First-principles data

DFT (r2SCAN) run on Sc3Au2In3 (space group P-62m) finished: real part of the relative permittivity at 633 nm = -2.5, optical dielectric constant (imaginary part, 633 nm) = 18
DFT (r2SCAN) run on YbPd2Sn (space group Fm-3m) finished: real part of the relative permittivity at 633 nm = -10, optical dielectric constant (imaginary part, 633 nm) = 15
DFT (r2SCAN) run on Y2ZrPd3Al3 (space group Amm2) finished: real part of the relative permittivity at 633 nm = 2.9, optical dielectric constant (imaginary part, 633 nm) = 21
DFT (r2SCAN) run on MgHf (space group Pmmn) finished: real part of the relative permittivity at 633 nm = -4.1, optical dielectric constant (imaginary part, 633 nm) = 23
DFT (r2SCAN) run on Y2Pd3 (space group Immm) finished: real part of the relative permittivity at 633 nm = -0.27, optical dielectric constant (imaginary part, 633 nm) = 12
DFT (r2SCAN) run on MgPd2In3 (space group Cmcm) finished: real part of the relative permittivity at 633 nm = -12, optical dielectric constant (imaginary part, 633 nm) = 21
r2SCAN+rVV10 run on BaTi3Bi4 (space group Fmmm) finished: real part of the relative permittivity at 633 nm = -0.09, optical dielectric constant (imaginary part, 633 nm) = 19
DFT (r2SCAN) run on NdCoSi (space group P4/nmm) finished: real part of the relative permittivity at 633 nm = 4.1, optical dielectric constant (imaginary part, 633 nm) = 17
DFT (r2SCAN) run on Pt3Se2 (space group R32) finished: real part of the relative permittivity at 633 nm = -5.3, optical dielectric constant (imaginary part, 633 nm) = 21
DFT (r2SCAN) run on Hf3Ni2IrGa3 (space group P-62m) finished: real part of the relative permittivity at 633 nm = 13, optical dielectric constant (imaginary part, 633 nm) = 20
DFT (r2SCAN) run on Ca2Cu4SnSb3 (space group P-4m2) finished: real part of the relative permittivity at 633 nm = 10, optical dielectric constant (imaginary part, 633 nm) = 10
r2SCAN+rVV10 run on BeZrTe (space group Cmmm) finished: real part of the relative permittivity at 633 nm = 8.8, optical dielectric constant (imaginary part, 633 nm) = 10